First-principles data

When dilute boron at the nitrogen position in WC-type niobium mononitride is calculated with DFT (r2SCAN) (remark: with a chemical potential of -2.17 eV for the replaced atom), the enthalpy of dissolution of the solute from its elemental form is 0.98 eV. We ran DFT (r2SCAN) on manganese dissolved at low concentration in CaBe2Ge2-type SrPd2Sb2 (remark: it replaces Pd; with a chemical potential of -0.84 eV for the replaced atom) and found that its enthalpy of dissolution of the solute from its elemental form is -0.32 eV. We ran DFT (r2SCAN) on a dilute Al solute in TaFe2 (P63/mmc) (remark: it replaces Fe; with a chemical potential of -0.05 eV for the replaced atom) and found that its enthalpy of dissolution of the solute from its elemental form is -0.86 eV. When aluminum dissolved at low concentration in tetragonal NiRhP (P4/nmm, tetragonal) is calculated with DFT (r2SCAN) (remark: it replaces P; with a chemical potential of -1.65 eV for the replaced atom), the enthalpy of dissolution of the solute from its elemental form is -1.26 eV.